First-principles data

At the r2SCAN+rVV10 level, C18H15ClN2O2 (P-1) shows an electron effective mass m_n* (density of states) of 7.1 mₑ, an effective density of states for electrons at T = 300 K of 4.7e+20 per cm³, an energy separation to the next conduction band of 0.07 eV, a hole mass of 6.8 mₑ, a m*_DOS,h of 8.2 mₑ and a valence band effective density of states N_v at 300 K of 5.9e+20 per cm³.